First-principles data

Within r²SCAN, a doubly H-occupied O vacancy in amorphous indium zinc oxide (In/Zn = 1/5) (remark: a learned potential made the glass; not checked against measurements; in r2SCAN it would probably ionise first at some sites) is found to have a standard deviation of the minimum single-jump activation energy across sites (H hopping among metals, charge 0) of 0.19 eV.
Within DD-PBE0, H interstitial in amorphous In-Ga-Zn-O (In:Ga:Zn = 1:4:1) (remark: a learned potential made the glass; not checked against measurements; in r2SCAN it would probably ionise first at some sites) is found to have a standard deviation of the minimum single-jump activation energy across sites (H hopping among metals, charge -1) of 0.40 eV.
an O vacancy filled by one H in amorphous In-Ga-Zn oxide, In:Ga:Zn atomic ratio 3:2:1 was studied in HSE (remark: a learned potential made the glass; not checked against measurements; in r2SCAN it would probably ionise first at some sites), where its standard deviation among sites of the lowest single-hop barrier for hydrogen hopping from a metal to a hydroxyl, charge state +1 equals 0.48 eV and its standard deviation of the minimum single-jump activation energy across sites (H hopping among metals, charge +1) equals 0.69 eV.
Within HSE, oxygen vacancy in amorphous In–Zn–O (In:Zn = 1:1) (remark: a learned potential made the glass; not checked against measurements) is found to have a site-to-site standard deviation of the minimum single-hop vacancy migration barrier, q = +2 of 0.39 eV.
Within HSE06 (relaxed in HSE06), O-vacancy defect in a-In-Ga-Zn-O of metal composition In:Ga:Zn = 1:2:1 (atomic) (remark: a learned potential made the glass; not checked against measurements) is found to have a site-to-site standard deviation of the minimum single-hop vacancy migration barrier, q = +2 of 0.38 eV.
an O vacancy filled by one H in amorphous In-Ga-Zn oxide, In:Ga:Zn atomic ratio 10:1:1 was studied in r²SCAN (remark: a learned potential made the glass; not checked against measurements; in r2SCAN it would probably ionise first at some sites), where its standard deviation among sites of the lowest single-hop barrier for hydrogen hopping from a metal to a hydroxyl, charge state +1 equals 0.30 eV and its standard deviation of the minimum single-jump activation energy across sites (H hopping among metals, charge +1) equals 0.49 eV.
an O vacancy holding one H in amorphous In-Ga-Zn oxide (In:Ga:Zn = 3:1:1) was studied in HSE06 (relaxed in HSE06) (remark: a learned potential made the glass; not checked against measurements; in r2SCAN it would probably ionise first at some sites), where its standard deviation among sites of the lowest single-hop barrier for hydrogen hopping from a metal to a hydroxyl, charge state +1 equals 0.37 eV and its standard deviation of the minimum single-jump activation energy across sites (H hopping among metals, charge +1) equals 0.64 eV.
H interstitial in amorphous In-Ga-Zn-O (In:Ga:Zn = 5:1:3) was studied in r²SCAN (remark: a learned potential made the glass; not checked against measurements), where its standard deviation over sites of the lowest single-hop barrier for proton transfer to another O, charge +1 equals 0.26 eV.